- initially clean Ru(10-10) after adsorption of 17.4 H atoms per nm², 0.92 nm^2 surface supercell: r2SCAN+rVV10 (remark: from a provisional projection; r2SCAN+rVV10's magnetism here may be an artefact) mean H-Ru ICOHP (added H bonded to 3 Ru) -1.56 eV, mean H-Ru bond order ICOBI (added H bonded to 3 Ru) 0.22